First-principles data

wurtzite GaN with Sr on 8.33% of the cation sites and Sn on 8.33% of the cation sites (stress-free, one quasi-random Ga40Sr4Sn4N48 cell, single domain) was studied in HSE06 hybrid DFT (remark: not checked against measurements), where its piezoelectric modulus e33 equals 0.76 C/m2, its piezoelectric modulus e31 equals -0.39 C/m2, its piezoelectric modulus e15 equals -0.33 C/m2 and its e31,eff of a substrate-clamped thin film equals -0.63 C/m2.

Within DFT (PBEsol), wurtzite ZnS with Cd on 8.33% of the cation sites (stress-free, one quasi-random Zn44Cd4S48 cell, single domain) (remark: not checked against measurements) is found to have a piezoelectric modulus e33 of 0.20 C/m2, a piezoelectric modulus e31 of -0.16 C/m2, a piezoelectric modulus e15 of -0.11 C/m2 and an e31,eff of a substrate-clamped thin film of -0.23 C/m2.